DFT results

Tm2ZnGa3 [P3m1] by r2SCAN (remark: 4f moments left out) => net magnetization 0.00 μB/atom
Ba2Ru2B2H [P-4m2] by PBEsol => net magnetization 0.00 μB/atom
ThRu [Cmcm] by r2SCAN => flat-surface absorptance averaged over the solar spectrum 37 %, plasmonic quality factor −ε1/ε2 at 633 nm 0.00, 633 nm reflectivity 61 %, luminous transmittance in daylight (10 nm film) 14 %
Ti3O [P6_322] by r2SCAN => net magnetization 0.00 μB/atom
BaIrSn3 [I4mm] by r2SCAN => V/N 26.6 Å3/atom
orthorhombic Ca2Si [Pnma] by r2SCAN => r2SCAN high-frequency relative permittivity 12.65
AlCoH6 [R-3] by PBEsol => E_f 0.04 eV per atom
Mg2BaSe3 [Cmc2_1] by HSE06 => calculated bandgap 3.43 eV